Task: estimate the r²SCAN, from the optical spectrum result for MnCo2Al4 in R-3m.
Answer: plasma frequency ωp of the free electrons 4.11 eV

Task: estimate the r²SCAN, from the optical spectrum result for cubic La3SCl3 in Pm-3m, no. 221.
Answer: plasma frequency ωp of the free electrons 4.85 eV

Task: estimate the r²SCAN, from the optical spectrum result for Co4Ga3Ge in Im-3m.
Answer: plasma frequency ωp of the free electrons 4.65 eV

Q: What does r²SCAN, from the optical spectrum give for Mg2NiIr5B2 in P4/mbm?
A: The plasma frequency ωp of the free electrons is 4.18 eV.

Q: What does r²SCAN+rVV10, from the optical spectrum give for SbTe2Se6 in P-31m?
A: The plasma frequency ωp of the free electrons is 2.47 eV.

Task: estimate the r²SCAN, from the optical spectrum result for trigonal LaCa7N3 in P3m1, no. 156.
Answer: plasma frequency ωp of the free electrons 2.37 eV

Task: estimate the r²SCAN, from the optical spectrum result for tetragonal Mo2N in I41/amd, no. 141.
Answer: plasma frequency ωp of the free electrons 5.27 eV

Q: What does r²SCAN, from the optical spectrum give for cubic Os3Si7 in Im-3m, no. 229?
A: The plasma frequency ωp of the free electrons is 2.47 eV.